Computed values

Crystal & Space group & Case & Theory & Result \\
\hline
Ni-Au-Cu compound NiAu$_5$Cu$_6$ & Cmmm & - & DFT-r2SCAN & heat of formation -0.03 eV per atom \\
SrRuIrSi2 & I-4m2 & (100) surface, 12.5 Å film & HSEsol & theoretical band gap 0.00 eV \\
HfZr$_3$S$_8$ (hafnium zirconium sulfide) & R$\bar{3}$m & - & rVV10 & theoretical band gap 0.95 eV \\
La2ZrPd9 & P4/mmm & neutral La vacancy, 24-atom cell, from the pure elements & DFT-r2SCAN & formation energy E$_f$ 4.90 eV \\